DFT results

Q: What does PET-OMat-S (machine-learned potential) give for Ti₂Rh₃Cu [P3̄m1]?
A: The elastic stiffness coefficient c44 is 43.46 GPa, the ν_VRH is 0.382, the longitudinal acoustic velocity (polycrystalline average) is 5.225 km s⁻¹, the polycrystalline transverse sound velocity is 2.286 km s⁻¹ and the θD from the mean sound velocity is 317.0 K.

Q: What does LDA give for SrCa₃Au₂Zn₆ [Pm] (remark: doubtful: it includes the strain energy of another functional's geometry)?
A: The formation enthalpy is -0.39 eV per atom.

Q: What does GGA-PBEsol give for a Sb-on-S substitution (Sb_S) in BeCd₃S₄ [P4̄3m] (1 in 16)?
A: The computed max. energy gap near EF is 0.795 eV and the computed gap between the highest occupied and lowest unoccupied levels is 0.000 eV.

Q: What does GGA-PBEsol give for a neutral Co monovacancy (V_Co) (site 2 of 5) in IrCo₁₄Pt [P4/mmm] (32-atom cell)?
A: The average outward movement of the atoms coordinating the defect site is -0.025 Å and the largest displacement of a host atom is 0.039 Å.

Q: What does GGA-PBEsol give for Pd₂NiTe₆ [P3̄1m] (remark: doubtful)?
A: The density of states N(E) averaged over approximately EF ± 0.2 eV is 0.421 states/eV per atom.

Task: estimate the r2SCAN+SOC result for a BaPdP(112̄0) slab [P6₃/mmc] (10.4 Å film).
Answer: workfunction 3.11 eV

Task: estimate the rev-vdW-DF2 result for an Al-on-B substitution (Al_B) in HfB₂ [P3̄m1] (1 in 36) (remark: doubtful: it includes the strain energy of another functional's geometry).
Answer: substitutional energy 3.76 eV

Q: What does PBEsol+DMFT give for a 2D sheet of CdCl2-type CoCl₂ (1 layer)?
A: The max. long-lived d moment (PM state) is 2.876 Bohr magnetons and the maximum short-time (τ = 0) d-shell moment is 2.898 Bohr magnetons.